First-principles data

Formula, System, Theory, Remark, log10 of the pseudo-first-order Eyring rate constant per bond in s⁻¹ at 80 °C and 1 mol/L etchant
aqueous cleavage of the Si-O bond of Si(OH)2(O⁻)-OSiH3 (a cluster model of SiO2 in an alkali) by OH⁻, "plus 3 explicit H2O, etchant conc. 1 M, proceeding associatively", LC-ωPBE-D3(BJ)/SMD//B3LYP-D4, this method missed its lab check; the change with temperature is unreliable; continuum solvation is poor at so high a charge, 2.2
the aqueous cleavage of the Si-Si bond of SiH(OSiH3)2-SiH3 (a cluster model of silicon's native oxide) by F⁻, "3 further explicit waters, etchant at 1 mol/L, associative path", ωB97M-V/C-PCM//B3LYP-D4, "this method missed its lab check; the change with temperature is unreliable; B3LYP-D4 and ωB97M-V disagree, so the saddle may be misplaced", 4.6